Simulation summary

* monoclinic HfO2, nearest-neighbor Nb_Hf–O_i pair, charge -1, atom: Hf with 8 O at 2.04 to 2.36 Å, 2.2 Å from the defect: PBEsol ΔSCF on r2SCAN geometries (remark: such values missed their lab check, which had only other elements; the frozen core may make Hf's shifts 10 to 20% too large) Hf 4f core-level binding energy shift from the defect-free crystal -0.27 eV
* adsorbate-free W (110) facet, C atom (bonded to 3 H and Si; one of 3 alike) of intact adsorbed SiMe3(NEt2), 0.88 nm⁻² coverage: r2SCAN+rVV10 smallest bonded C–H distance 1.09 Å, largest bonded C–H distance 1.10 Å, bond distance R(C–Si) 1.87 Å, height along the surface normal, measured from the adsorbate-free slab's topmost heavy atom 3.2 Å
* surface reaction AlCl3(ads) → AlCl2(ads) + Cl(ads) on Al/Ir-terminated IrAl(110) initially covered with 9.8 F adatoms per nm², 1.02 nm² surface supercell: harmonic transition-state theory on RPBE//rev-vdW-DF2 (remark: the surface itself rearranges; the layer rearranges into a lower form than its reference; an adsorbed state may be short-lived; it may split as it lands; the layer has a lower arrangement that the search missed; counts from the reactant's rearranged layer; the search may have missed a lower arrangement of the layer; may include a further rebuilding of the surface; may be too fast, as any rise to the separated fragments isn't counted) log10(kf/s⁻¹) at 200 °C 12.0, log10(kf/s⁻¹) at 300 °C 12.1, log10(kf/s⁻¹) at 400 °C 12.2
* OH* on Al/Cu-terminated η2-CuAl(001), Miller indices in the b < c < a setting: r2SCAN+rVV10//rev-vdW-DF2 (remark: the same calculation in rev-vdW-DF2 missed its lab check) energy of formation from H2O(g) and H2(g) -1.43 eV
* amorphous ternary oxide containing gallium and zinc in a mole ratio of 1 to 2, Zn atom (with a share of the trapped electrons; neighbours O at 1.97, 2.00 and 2.03 Å; nearest metal Ga at 2.37 Å; 2.61 Å from the defect) at interstitial H (charge -1; as a hydroxyl; nearest metals Zn at 2.4 Å, Zn at 2.5 Å, Zn at 2.6 Å, Zn at 2.6 Å and Ga at 3.2 Å): LAK ΔSCF on r2SCAN geometries (remark: not checked against measurements; a learned potential made the glass; metals trap two of the electrons, and in HSE06 such forms are almost never as stable as charge +1; includes a lasting rearrangement of the glass; without the cell's charged background, about 0.2 eV higher per unit of positive charge) Zn 2p core-level binding energy shift relative to the Zn average in the defect-free film -0.45 eV
* NbC (Fm-3m), pure shear stress on the (110) plane in the [1-10] direction: PBEsol (remark: the same calculation in r2SCAN missed its lab check; in r2SCAN an instability sets in before the peak) ideal shear strength (first maximum of the true stress) 38.9 GPa
* bare, distorted (100) surface of cubic TaN, N atom (bonded to 2 C and Zr, and to Ta of the surface; N-C 1.47 to 1.48 Å, N-Zr 2.18 Å, N-surface Ta 2.34 Å) of intact adsorbed Zr(NEtMe)4, 0.65 nm⁻² coverage: r2SCAN ΔSCF on r2SCAN+rVV10 geometries (remark: not checked against measurements; the thin slab distorts; the surface is metastable, as it has a lower form; the slab is probably too thin, so it may be 0.4 eV off; the hole is probably overscreened in this small cell) core-level N 1s binding-energy shift (relative to N bonded to 2 C and Zr in gaseous Zr(NEtMe)4, after adding the adsorbate-free surface's work function) 0.18 eV, final-state (screening) part of the N 1s shift (relative to N bonded to 2 C and Zr in gaseous Zr(NEtMe)4, after adding the adsorbate-free surface's work function) -1.87 eV
* Si(100)(2×1) with 0.5 ML OH and 0.5 ML H paired on each dimer, with OH confined to one side of the row, O atom (in a molecule with no bond to the surface; bonded to S; accepting an H bond from O; one of 2 alike) of intact adsorbed MeSO3H, 0.85 nm⁻² coverage: PBEsol ΔSCF on r2SCAN+rVV10 geometries (remark: its lab check passed, but had no case like this; the surface is metastable, as it has a lower form; at best metastable, as a reacted form is lower) BE(O 1s) relative to E_vac of the surface prior to adsorption (single-line experimental calibration) 537.21 eV